First-principles data

Within HSE06 hybrid DFT, Pb₃Zr₂TiO₉ (space group #156) is found to have a ΔH_f of -2.47 eV per atom.